DFT results

CdTe (space group F-43m) doped with 4.5×10²⁰ cm⁻³ Sb occupying 3.12% of the Te sublattice, periodically repeated neutral impurity, at the pure host's r2SCAN+rVV10 lattice constants, SOC not included by LAK on r²SCAN geometries (remark: not checked against measurements) => ΔEV on doping (host-core aligned) 0.155 eV, unfolded spectral weight of the valence band maximum 81 %, projection of the VBM state onto Sb 15 %, shift of the conduction band minimum on doping, referenced to the host atomic cores 0.056 eV, spectral weight retained by the conduction band edge 99 %, Sb contribution to the conduction band minimum 1.5 %
GaSb (space group F-43m) doped with 5.5×10²⁰ cm⁻³ Zn occupying 3.12% of the Ga sublattice, periodically repeated neutral impurity, at the pure host's r2SCAN+rVV10 lattice constants, SOC not included by r2SCAN meta-GGA (remark: not checked against measurements) => ΔEV on doping (host-core aligned) 0.066 eV, unfolded spectral weight of the valence band maximum 99 %, projection of the VBM state onto Zn 1.1 %, shift of the conduction band minimum on doping, referenced to the host atomic cores 0.068 eV, spectral weight retained by the conduction band edge 98 %, Zn contribution to the conduction band minimum 0.4 %
Ti-doped Ge (Fd-3m, 6.8×10²⁰ cm⁻³, 1.56 at.% substitutional Ti), periodic dopants in the neutral charge state, undoped r2SCAN lattice vectors, spin-orbit effects omitted, bottom of the conduction band taken at L by LAK on r²SCAN geometries (remark: not checked against measurements) => ΔEV on doping (host-core aligned) -0.151 eV, unfolded spectral weight of the valence band maximum 87 %, projection of the VBM state onto Ti 9.3 %, shift of the conduction band minimum on doping, referenced to the host atomic cores 0.058 eV, spectral weight retained by the conduction band edge 87 %, Ti contribution to the conduction band minimum 0.5 %
diamond (Fd-3m) with Si on 1.56% of the C sites (2.8×10²¹ cm⁻³), periodic array of neutral dopants, at the undoped r2SCAN lattice, no spin-orbit coupling by r2SCAN meta-GGA (remark: not checked against measurements) => ΔEV on doping (host-core aligned) 0.124 eV, unfolded spectral weight of the valence band maximum 94 %, projection of the VBM state onto Si 3.3 %, shift of the conduction band minimum on doping, referenced to the host atomic cores -0.043 eV, spectral weight retained by the conduction band edge 97 %, Si contribution to the conduction band minimum 4.0 %
Pb-substituted 4H-SiC (P63mc, dopant concentration 7.6×10²⁰ cm⁻³, 1.56% of C positions), neutral dopants periodically arranged on hexagonal sites (4 Si neighbors, symmetry 3m), undoped lattice constants from r2SCAN, SOC omitted by HSE06 on r²SCAN geometries (remark: not checked against measurements; another form is close in energy, and other methods may prefer it) => ΔEV on doping (host-core aligned) -0.140 eV, unfolded spectral weight of the valence band maximum 83 %, projection of the VBM state onto Pb 1.2 %, shift of the conduction band minimum on doping, referenced to the host atomic cores -0.032 eV, spectral weight retained by the conduction band edge 89 %, Pb contribution to the conduction band minimum 2.1 %
Zn2SnO4 (P4122) with Ge on 6.25% of the Sn sites (7.7×10²⁰ cm⁻³), periodic array of neutral dopants, at the undoped r2SCAN lattice, no spin-orbit coupling by TASK on r²SCAN geometries (remark: not checked against measurements) => ΔEV on doping (host-core aligned) 0.005 eV, unfolded spectral weight of the valence band maximum 99 %, projection of the VBM state onto Ge 0.0 %, shift of the conduction band minimum on doping, referenced to the host atomic cores -0.002 eV, spectral weight retained by the conduction band edge 100 %, Ge contribution to the conduction band minimum 1.5 %
InGaZnO4 (R3m) with Tl on 11.1% of the Zn sites (1.4×10²¹ cm⁻³), crystal with Ga and Zn in separate layers, periodic array of neutral dopants, at the undoped r2SCAN lattice, no spin-orbit coupling by TASK on r²SCAN geometries (remark: not checked against measurements; its carriers are neither clearly free nor bound) => ΔEV on doping (host-core aligned) -0.044 eV, unfolded spectral weight of the valence band maximum 94 %, projection of the VBM state onto Tl 1.0 %, VB edge exchange splitting (minority spin minus majority spin) 0.036 eV
cubic SiC (3C, F-43m) with 3.12% of the carbon atoms replaced by titanium (1.5×10²¹ cm⁻³), neutral impurities periodically arranged on sites of 3m symmetry, undoped crystal's r2SCAN cell dimensions, no spin-orbit interaction by r2SCAN meta-GGA (remark: not checked against measurements) => ΔEV on doping (host-core aligned) -0.242 eV, unfolded spectral weight of the valence band maximum 75 %, projection of the VBM state onto Ti 4.4 %
γ-InSe (R3m) with Si on 3.12% of the In sites (5.3×10²⁰ cm⁻³), bulk layered crystal, periodic array of neutral dopants, site beside 3 Se and 1 In (in its layer's upper half, along z), at the undoped r2SCAN+rVV10 lattice, site symmetry 3m, no spin-orbit coupling by HSE06 on r²SCAN+rVV10 geometries (remark: not checked against measurements; another form is close in energy, and other methods may prefer it) => ΔEV on doping (host-core aligned) -0.054 eV, unfolded spectral weight of the valence band maximum 97 %, projection of the VBM state onto Si 0.4 %, shift of the conduction band minimum on doping, referenced to the host atomic cores -0.124 eV, spectral weight retained by the conduction band edge 96 %, Si contribution to the conduction band minimum 2.1 %
2H-MoS2 (P63/mmc) with a substitutional N_S density of 7.7×10²⁰ cm⁻³ (2.08% of the S sublattice), bulk layered material, ordered neutral dopants, lattice constants fixed at pristine r2SCAN+rVV10 values, SOC neglected by TASK on r²SCAN+rVV10 geometries (remark: not checked against measurements) => ΔEV on doping (host-core aligned) 0.176 eV, unfolded spectral weight of the valence band maximum 80 %, projection of the VBM state onto N 5.2 %, shift of the conduction band minimum on doping, referenced to the host atomic cores 0.055 eV, spectral weight retained by the conduction band edge 93 %, N contribution to the conduction band minimum 0.3 %
Cl-doped HfS2 (P3̅m1), 1.04% Cl_S, 3.1×10²⁰ cm⁻³, bulk layered material, ordered neutral dopants, lattice constants fixed at pristine r2SCAN+rVV10 values, SOC neglected by LAK on r²SCAN+rVV10 geometries (remark: not checked against measurements) => ΔEV on doping (host-core aligned) -0.029 eV, unfolded spectral weight of the valence band maximum 98 %, projection of the VBM state onto Cl 0.2 %, shift of the conduction band minimum on doping, referenced to the host atomic cores -0.029 eV, spectral weight retained by the conduction band edge 81 %, Cl contribution to the conduction band minimum 0.2 %
InN (space group P63mc) doped with 2.0×10²¹ cm⁻³ Si (6.25% of the In sublattice), periodically repeated neutral dopants, lattice constants fixed at the undoped r2SCAN values, no SOC by LAK on r²SCAN geometries (remark: not checked against measurements) => ΔEV on doping (host-core aligned) -0.029 eV, unfolded spectral weight of the valence band maximum 77 %, projection of the VBM state onto Si 0.2 %, shift of the conduction band minimum on doping, referenced to the host atomic cores -0.157 eV, spectral weight retained by the conduction band edge 95 %, Si contribution to the conduction band minimum 3.0 %